{"formula": "gas-phase abstraction from MoO2I2 by atomic hydrogen to form MoO2I and HI", "xc": "ωB97X-D3(BJ)", "q_Mo (Hirshfeld, product 1) [e]": 0.79, "interatomic distance R(H-I) of the newly created bond in the second product [Å]": 1.61, "Mayer bond order of the new H-I bond in the second product": 0.99}
{"formula": "the gas-phase abstraction MoOCl4 + SiCl3 → MoOCl3 + SiCl4", "xc": "ωB97X-D3(BJ)", "q_Mo (Hirshfeld, product 1) [e]": 0.76, "interatomic distance R(Si-Cl) of the newly created bond in the second product [Å]": 2.02, "Mayer bond order of the new Si-Cl bond in the second product": 1.25, "Hirshfeld charge of the silicon atom in the second product [e]": 0.34}
{"formula": "gas-phase reaction MoO2Br2 + Si(NH2)3 → MoO2Br + SiBr(NH2)3", "case": "second reactant: a molecular model of a K centre, which is a threefold Si with an unpaired electron; surface modeled: silicon nitride", "xc": "ωB97X-D3(BJ)", "q_Mo (Hirshfeld, product 1) [e]": 0.83, "interatomic distance R(Si-Br) of the newly created bond in the second product [Å]": 2.24, "Mayer bond order of the new Si-Br bond in the second product": 1.05, "Hirshfeld charge of the silicon atom in the second product [e]": 0.43}